Simulation summary

## uncovered, distorted (100) face of TaN in its cubic phase, surface Ta atom (bonded to 5 N, and to S of the adsorbate; 0.5 Å below the adsorbate-free surface's top heavy atom) beside reacted SOCl2 (split into OS (on Ta) and 2 × Cl (on Ta)), coverage 0.65 × 10¹⁴ cm⁻²
r²SCAN+rVV10 results
remark: the thin slab distorts; the surface is metastable, as it has a lower form; other products may be lower
shortest bond length Ta-N: 2.21 Å
longest bond length Ta-N: 2.33 Å
bond length Ta-S (to the adsorbate): 2.44 Å